Calculations on a (100) surface slab of MgFeF4 (t_film ≈ 10 Å, surface ∥ parent {110}_tet) with PBEsol yield a lattice constant a of 3.025 Å, a lattice constant b of 6.821 Å, a mean distance to the closest neighbouring atom of 1.978 Å and a z_max − z_min of the atomic positions of 9.222 Å.
Calculations on orthorhombic RuMnO4 (Cmmm) with MACE-MPA-0 (machine-learned potential) yield a minimum optical phonon frequency ω_min at the Γ point (imaginary modes negative) of 120.0 cm⁻¹.